DFT results

EAM (force field) predicts that the (0 1 0) Ti3AuAl2 surface in Cmmm (5.9 Å thick) has a specific surface energy of 1.04 J/m^2. HSE gives the (1 0 0) BaZrN2 surface in P4/nmm (4.1 Å thick) a specific surface energy of 0.83 J/m^2. mBEEF gives the (11-20) CaZnSbH surface in R3m (8.6 Å thick) (remark: doubtful: it includes the strain energy of another functional's geometry) a specific surface energy of 0.48 J/m^2. HSE predicts that the (1 0 1) Ti5Te4 surface in I4/m (13.8 Å thick) (remark: doubtful: it includes the strain energy of another functional's geometry) has a specific surface energy of 1.15 J/m^2.